CO₂ on Mo₃Si(110) with Si termination and an O precoverage of 17.0 per nm² (supercell area of 1.35 nm²) was studied in rev-vdW-DF2 (remark: the surface itself rearranges; the layer rearranges into a lower form than its reference; an adsorbed state may be short-lived; the layer has a lower arrangement that the search missed; the search may have missed a lower arrangement of the layer; may include a further rebuilding of the surface), where its d(O–C) in the adsorbate equals 1.17 angstrom.